Computed values

hydrogen-occupied oxygen vacancy (one H) in a-In-Ga-Zn-O, metal atomic ratio In:Ga:Zn = 10:1:1, sample size 18 (sites that can act as electron traps), Fermi level at E_C
functional: DD-PBE0
remark: a learned potential made the glass; not checked against measurements
share of sites most stable in charge state +1: 100 %

nickel monosilicide [No. 62], phosphorus interstitial migration, at rest P takes a site of Ni and pushes that atom out, at the highest saddle for diffusion along [010], P next to 4 Si and 6 Ni
functional: DFT-r2SCAN
lowest of the three local vibrational mode energies of P (host atoms fixed): 38 meV
ħω_2 of P in the frozen host (ω_1 ≤ ω_2 ≤ ω_3): 44 meV
highest P vibrational frequency ħω in the rigid-lattice approximation: 47 meV

polar orthorhombic (Pca21) HfO2 with Yb on 12.5% of the cation sites and compensating vacancies on 3.12% of the O sites, stress-free, one quasi-random Hf28Yb4O62 cell
functional: DFT-r2SCAN
remark: not checked against measurements
mean high-frequency relative permittivity: 4.57

low-density a-InGaZnO4 (ρ = 5.53 g/cm³), O atom (bonded to 1 In and 2 Ga; 3.31 Å from the defect) at an O vacancy holding two H (charge +2; as one H on metal and a hydroxyl; the missing O was bonded to 3 In and 1 Ga; nearest metals Ga at 1.9 Å, In at 2.3 Å, In at 2.4 Å, In at 2.6 Å and In at 3.5 Å)
functional: DFT-r2SCAN
remark: not checked against measurements; a learned potential made the glass; includes a lasting rearrangement of the glass; without the cell's charged background, about 0.2 eV higher per unit of positive charge; with the core hole its sign may differ
initial-state O 1s core-level shift (CLS) from the mean O binding energy in the defect-free film: -0.03 eV
ΔE_B(O 1s, initial state) with respect to the same site in the defect-free cell: -0.04 eV

wet-etch step in which aqueous OH⁻ breaks the Hf-O bond of the HfO2 cluster model Hf(OH)3-OHf(OH)3, with 3 extra water molecules treated explicitly, 1 mol L⁻¹ etchant, via hydrolysis
functional: B3LYP-D4/C-PCM
remark: this method missed its lab check; the metal has fewer neighbors than in many solids, so may react far more easily than its film; the metal may hold too few waters; ωB97M-V's barriers on metals are below measured ones; forms with a further bridge, which can be much lower, were left out
Gibbs free energy increase at 25 °C between the two points that define the ωB97M-V barrier: 45.0 kJ/mol

AlEt3 adsorbed on bare Mo(110), undissociated, 0.89 molecules/nm²
functional: r2SCAN+rVV10
remark: at best metastable, as a reacted form is lower in r2SCAN+rVV10
adsorption-induced work function change: -0.86 eV

shorted FeCAP made of (111)-oriented Pca21 Hf0.5Zr0.5O2 and Ru(0001) electrodes, 6 cation planes thick, ordered alloy, hcp Ru strained to fit the film, abrupt single-domain model, polarization counted from cubic fluorite, with 1/2 O removed for each outermost cation at its top interface, at the top electrode
functional: PBEsol with a finer k-mesh on r2SCAN+rVV10 geometries
remark: the same calculation in r2SCAN+rVV10 missed its lab check; includes any change in the interface's bonding
electron barrier change ΔΦ_n upon polarization switching (away from the electrode minus toward it): 0.01 eV

gas-phase electron-impact dissociative ionization e + MoCl(NH2) → Mo(NH2)⁺ + Cl + 2e
functional: B2GP-PLYP-D3(BJ)//ωB97X-D3(BJ)
remark: not checked against measurements
thermochemical threshold E_th(0 K): 11.22 eV

α-cristobalite SiO2(101) surface with a single-silanol density of 4.9 nm⁻², reaction O-Hf(NEtMe)3* + HCOOH → O-Hf(NEtMe)2(O2CH)* + HNEtMe (co-reactant's ligand exchange; following O-H* + Hf(NEtMe)4 → O-Hf(NEtMe)3* + HNEtMe; the grafted Hf is bonded to one O and one OH of the surface), slab model with a 1.63 nm² lateral cell
functional: transition-state theory on rev-vdW-DF2//r2SCAN+rVV10
remark: r2SCAN+rVV10 missed its lab check on barriers; a higher saddle may lie on the way; a lower path may exist; the saddle may be that of another motion
log₁₀ of the rate of crossing the barrier from the gas, per free site, in s⁻¹, at p = 1 Torr and T = 100 °C: 2.0
log₁₀ of the rate of crossing the barrier from the gas, per free site, in s⁻¹, at p = 1 Torr and T = 200 °C: 1.6
log₁₀ of the rate of crossing the barrier from the gas, per free site, in s⁻¹, at p = 1 Torr and T = 300 °C: 1.4
log₁₀ of the rate of crossing the barrier from the gas, per free site, in s⁻¹, at p = 1 Torr and T = 400 °C: 1.3
log10 of the rate constant in s⁻¹ from the adsorbed state at 100 °C: 5.6
log10 of the rate constant in s⁻¹ from the adsorbed state at 200 °C: 7.0

H interstitial in amorphous In-Zn-O (In:Zn = 5:1), 174-atom supercell, sample 7
functional: DD-PBE0
remark: a learned potential made the glass; not checked against measurements
charge transition level ε(+1/-1) below the CBM using the lowest-energy site of each charge state (-1 state restricted to the hydride): -1.01 eV
E_c − E(+1/-1), lowest-energy site for each charge state: -0.81 eV

gas-phase conversion of TiBr4 to Ti(OOH)Br3 via protonolysis by H2O2 with release of HBr
functional: ωB97X-D3(BJ)
length of the newly formed Ti–O bond in the first product: 1.83 Å
Mayer bond order (MBO) of the newly formed Ti–O bond in the first product: 1.38
Hirshfeld charge q(Ti) in the first product: 0.36 e
r_H–Br (new bond in product 2): 1.42 Å
Mayer bond order between the newly bonded H and Br atoms in the second product: 0.99

CH4 adsorbed on Ru(0001) precovered with 6.9 CH3 per nm², 1.02 nm² cell
functional: RPBE//rev-vdW-DF2
remark: the same calculation in rev-vdW-DF2 missed its lab check on clean surfaces
energy of adsorption (negative = exothermic): 0.15 eV
change in adsorption energy relative to the clean surface (positive = weaker binding): 0.05 eV

amorphous In-Ga-Zn oxide (In:Ga:Zn = 2:3:1), Ga atom (neighbours O at 1.80, 1.85, 1.90 and 1.92 Å; nearest metal Ga at 2.65 Å; 1.84 Å from the defect) at an O vacancy (charge +1; the missing O was bonded to 2 Ga and 1 Zn; nearest metals Ga at 1.8 Å, Zn at 2.1 Å, Ga at 2.2 Å, Zn at 2.8 Å and Ga at 3.2 Å)
functional: LAK on r2SCAN geometries
remark: a learned potential made the glass; it may ionize in a larger cell; this form is never the stable one in HSE06
s-orbital spin population in the atom's PAW sphere: 0.003 electrons
p-orbital spin population in the atom's PAW sphere: 0.001 electrons
d spin density integrated over the atom's PAW sphere: 0.003 electrons

Ba-substituted polar orthorhombic ZrO2 with Ba on 3.12% of cation sites and 1.56% of the O sites vacant to compensate it, in-plane lattice fixed to the polar phase's (001) plane at +3% biaxial strain, most stable orientation of this phase, one Zr31BaO63 special quasirandom structure
functional: r2SCAN+rVV10
remark: not checked against measurements
energy difference from the polar Pca2_1 film, E − E_film(Pca2_1): -25.5 meV per formula unit

the reaction ScCpCl* → Sc(Cp)* + Cl* on Al/Sc-terminated Al3Sc(111)
functional: optB88-vdW//rev-vdW-DF2
remark: the same calculation in rev-vdW-DF2 missed its lab check; the saddle has no imaginary mode on a rigid slab
energy barrier for the surface reaction from the adsorbed initial state: 0.77 eV

rhodium silicide [No. 62], interstitial hydrogen atom, H at its preferred site, with 3 Rh and 3 Si in its coordination shell
functional: DFT-r2SCAN
remark: rough, from a coarse k-mesh
relaxation volume: 2.8 Å^3

the reaction (CH3)2NNH2* → N(CH3)2* + NH2* on Rh(111)
functional: harmonic transition-state theory on r2SCAN+rVV10//rev-vdW-DF2
remark: the same calculation in rev-vdW-DF2 missed its lab check on barriers; the slab's lower magnetic state isn't used
log10(k_1/s⁻¹), forward step, T = 200 °C: 9.1
log10(k_1/s⁻¹), forward step, T = 300 °C: 9.9
log10(k_1/s⁻¹), forward step, T = 400 °C: 10.4
lg(k_rev/s⁻¹) at 300 °C, site-normalised, unit coverages: -1.3
log10 of the fraction of gas-phase collisions with the surface that lead to reaction at 300 °C: 0.0

gaseous Si(nPr)(OMe), name: methoxo(propyl)silicon
functional: ωB97M-V//ωB97X-D3(BJ)
remark: not checked against measurements
VIE: 8.11 eV
adiabatic ionization energy: 7.65 eV
adiabatic electron affinity (EA_a): 0.06 eV
anion vertical electron detachment energy (VEDE): 0.25 eV

non-crystalline Ga-Zn oxide of metal composition Ga:Zn = 2:1, O atom (bonded to 3 Ga; 2.69 Å from the defect) at an O vacancy holding two H (charge 0; as two H on metals; the missing O was bonded to 3 Ga; nearest metals Ga at 1.9 Å, Ga at 2.0 Å, Ga at 2.4 Å, Ga at 3.3 Å and Ga at 3.4 Å)
functional: HSE06 on r2SCAN geometries
remark: such values missed their lab check; a learned potential made the glass
¹⁷O C_Q: 6.14 MHz

adsorbed SiF2 on bare W(110), undissociated, 0.88 molecules/nm²
functional: vdW-DF2
remark: the same calculation in r2SCAN+rVV10 missed its lab check
adsorption energy, defined as E(adsorbate/surface) − E(surface) − E(free adsorbate): -1.67 eV

4H-silicon carbide, vanadium substituting for silicon, at the k site of Si, total magnetic moment 0 μ_B for q = +1 and 1 μ_B for q = 0
functional: HISS
remark: such values missed their lab check
vertical emission energy for radiative electron capture at charge state +1: 2.27 eV
vertical defect-to-conduction-band transition energy, initial charge 0: 3.07 eV
E_em^vert (h⁺ capture, initial q = 0): 0.61 eV
Franck-Condon photoionization energy for hole release from charge +1: 1.41 eV

SiI2OH(a) → SiIOH(a) + I(a) on the Si-terminated (110) face of Mo3Si
functional: rev-vdW-DF2
breaking Si-I bond distance at the TS: 4.04 Å
abs(ν_imag) at the TS, rigid slab: 16 cm^-1
net charge on the adsorbate at the saddle point (Bader partitioning): -0.41 e
ZPE(TS) − ZPE(reactant state): 0.00 eV

gas-phase dissociation ZrCl3(acac)⁻ → ZrCl2(acac) + Cl⁻, acac: acetylacetonato
functional: ωB97M-V//ωB97X-D3(BJ)
remark: not checked against measurements
reaction energy for dissociation at 0 K: 2.42 eV

reaction in water in which HF and H3O⁺ jointly split the Ge–N bond of a Ge(OH)3-NH2 cluster mimicking an oxidized germanium nitride surface, associative mechanism, 3 additional explicit waters, preformed etchant complex at 1 mol/L
functional: ωB97M-V/SMD//B3LYP-D4
remark: this method missed its lab check
largest free energy barrier at 25 °C measured from the reactants or any preceding minimum: 53.6 kJ/mol
common logarithm of the transition-state theory (TST) rate per bond per second with 1 molar pre-associated etchant at 25 °C: 3.4